Within MS0, Cr4AgZnTe4Se4 in Imm2 (remark: doubtful: it includes the strain energy of another functional's geometry) is found to have a mixing energy relative to Cr4AgZnTe8 and Cr4AgZnSe8 in the F-43m structure of 21.56 meV/atom.

Cr4AgZnTe5Se3 in Cm was studied in r²SCAN+rVV10 (remark: doubtful: it includes the strain energy of another functional's geometry), where its mixing energy relative to Cr4AgZnTe8 and Cr4AgZnSe8 in the F-43m structure equals 21.10 meV/atom.